[MS-PBEl] delta-AuSn (P63/mmc), Ni substituting for Au, 1 in 16 (remark: doubtful): electronic DOS in a window of about ±0.4 eV centered on the Fermi energy = 0.315 states/eV per atom
[HISS] HfAuIn (P-6m2) (remark: doubtful): electronic DOS in a window of about ±0.4 eV centered on the Fermi energy = 0.345 states/eV per atom